Computed values

formula  space group  system  functional  remark  result
RhAu2Bi4  C2/m  -  optB88-vdW  -  N(E) within ~0.4 eV of E_F 0.474 states/eV per atom
Ta3Ti5C4  Cm  B atom occupying a C lattice site (B_C) (next to 2 Ta and 4 Ti), 1 out of 8  PBEsol  -  N(E) within ~0.4 eV of E_F 0.606 states/eV per atom
Fe8Ti3Sc  R3m  -  PBEsol  doubtful  N(E) within ~0.4 eV of E_F 1.056 states/eV per atom; spin polarization P close to the Fermi level -10.15 %; highest spin magnetic moment among all atomic sites 1.671 μ_B
Cu3Mg2Ge  P63/mmc  -  r2SCAN  -  N(E) within ~0.4 eV of E_F 0.202 states/eV per atom
Sc2SbBi  Pbcm  -  HSE06  -  N(E) within ~0.4 eV of E_F 0.175 states/eV per atom
Sn4Ni  P4/nbm  Al atom occupying a Sn lattice site (Al_Sn), with 12.5% aluminum  PBEsol  -  N(E) within ~0.4 eV of E_F 0.440 states/eV per atom
inverse Heusler CoFe2Si  F-43m  neutral Co vacancy (V_Co), 32 atoms/cell  HISS  doubtful: the run may have ended in a false, metastable or unconverged electronic or spin state  N(E) within ~0.4 eV of E_F 0.289 states/eV per atom; spin polarization P close to the Fermi level -23.69 %; M_tot per cell 52.78 μ_B; highest spin magnetic moment among all atomic sites 3.093 μ_B
Mg3Sr4  Cmmm  Cd atom occupying a Mg lattice site (Cd_Mg), 1 out of 12  PBEsol  -  N(E) within ~0.4 eV of E_F 1.069 states/eV per atom
Bi2AgPd9  P4/mmm  neutral Pd on the Bi site (Pd_Bi), 24 atoms/cell  HSE06  -  N(E) within ~0.4 eV of E_F 0.600 states/eV per atom
Ti5NbSi6  Immm  Al atom occupying a Si lattice site (Al_Si) (site 1 of 3), 1 out of 12  r2SCAN  -  N(E) within ~0.4 eV of E_F 0.538 states/eV per atom
InPd2SrSi  P4/nmm  -  r2SCAN  -  N(E) within ~0.4 eV of E_F 0.508 states/eV per atom
Cr3Si  Pm-3n  Na substituting for Si, 1 in 8  r2SCAN  -  N(E) within ~0.4 eV of E_F 0.662 states/eV per atom
ZnPd4Sr2Si3  P-4m2  Ga atom occupying a Si lattice site (Ga_Si) (5-fold site), with 16.7% gallium  r2SCAN  -  N(E) within ~0.4 eV of E_F 0.479 states/eV per atom
Co12NbTaTi2  P4/mmm  Ag atom occupying a Ti lattice site (Ag_Ti), 1 out of 4  PBEsol  -  N(E) within ~0.4 eV of E_F 1.223 states/eV per atom; spin polarization P close to the Fermi level -45.78 %; M_tot per cell 19.73 μ_B; highest spin magnetic moment among all atomic sites 1.042 μ_B
Zn3Zr  P63/mmc  -  r2SCAN  -  N(E) within ~0.4 eV of E_F 0.376 states/eV per atom
In5FeLa  P4/mmm  Mg atom occupying an In lattice site (Mg_In) (12-fold site), 1 out of 20  PBEsol  not the ground state  N(E) within ~0.4 eV of E_F 0.699 states/eV per atom; spin polarization P close to the Fermi level -44.20 %; M_tot per cell 5.114 μ_B; highest spin magnetic moment among all atomic sites 1.669 μ_B
PdCoRu2W2Si6  Fmm2  -  r2SCAN  -  N(E) within ~0.4 eV of E_F 0.342 states/eV per atom; WRuCoSi3–WRuPdSi3 mixing energy (Pmm2 endmembers as reference) -11.49 meV atom⁻¹
SnGaAg2Ba  P4/nmm  -  PBEsol  -  N(E) within ~0.4 eV of E_F 0.515 states/eV per atom
CuAgZr  P-6m2  -  PBEsol  -  N(E) within ~0.4 eV of E_F 0.643 states/eV per atom
Ag6Ca5Sr  P2/m  -  BLYP  -  N(E) within ~0.4 eV of E_F 0.696 states/eV per atom
Pt2Ti2Mg  P4/mbm  -  HSE06  -  N(E) within ~0.4 eV of E_F 0.428 states/eV per atom
Cu2AuPt9  P4/mmm  neutral Pt vacancy (V_Pt) (site 4 of 4), 48 atoms/cell  r2SCAN  -  N(E) within ~0.4 eV of E_F 0.853 states/eV per atom
AlAu2  I41/amd  neutral H interstitial (H_i), 30 atoms/cell  r2SCAN  -  N(E) within ~0.4 eV of E_F 0.272 states/eV per atom
Pd9Ti2Ge  P4/mmm  -  r2SCAN  -  N(E) within ~0.4 eV of E_F 0.313 states/eV per atom